DFT results

| Formula | Symmetry | Method | Result |
|---|---|---|---|
| LaY | R3m, rhombohedral | r²SCAN | magnetisation 0.025 T; spin polarisation at Fermi level -14 % |
| CaAgCu2F8 | I-4, tetragonal | r2SCAN+U | magnetisation 0.076 T |
| Ta2VRu3 | Pmma, orthorhombic | r²SCAN | magnetisation 0.013 T; spin polarisation at Fermi level 7 % |
| MgTi4Se8 | R-3m, rhombohedral | r²SCAN | magnetisation 0.072 T; spin polarisation at Fermi level 63 % |
| CsCeHgBr6 | P312 | r2SCAN+rVV10 | magnetisation 0.032 T |
| CeYAc2O6 | P21/c, monoclinic | r2SCAN+U | magnetisation 0.069 T |
| Cs2PuO2Br4 | P21/c | r2SCAN+rVV10 | magnetisation 0.080 T |
| C12H18Mn3N4O18 | P-1, triclinic | r2SCAN+U+rVV10 | magnetisation 0.12 T |
| Eu3Re2O10 | C2/m, monoclinic | r²SCAN | magnetisation 1.15 T; spin polarisation at Fermi level 100 % |
| Rb2HgPuCl6 | P-1, triclinic | r2SCAN+rVV10 | magnetisation 0.14 T |
| Y2Mn3FeGe4 | P-4m2, tetragonal | r²SCAN | magnetisation 0.37 T; spin polarisation at Fermi level 12 % |
| Y2Co15Ni2 | R-3m | r²SCAN | magnetisation 1.29 T; spin polarisation at Fermi level -65 % |